First-principles data

With DD-r2SCANH, we obtain for Sn_S in CCuNS (space group P6₃mc) (1 of 8 replaced) a calculated gap between filled and empty levels of 0.000 eV.